| Formula | System | Method | Remark | ΔE_r averaged over coverage from 0 to this value [eV] | ΔE_r averaged over the coverage interval starting at 1.4 nm⁻² and ending at this coverage [eV] |
|---|---|---|---|---|---|
| TiN(100), initially unterminated, after 2.8 N/nm² were exchanged for 2 O each | reaction N(surface) + 2 H2O(g) → 2 O(surface) + NH3(g) + 1/2 H2(g), 0.71 nm² cell | rev-vdW-DF2//r2SCAN+rVV10 | not checked against measurements; a rebuilt layer, which a real surface needn't reach | -1.37 | -1.39 |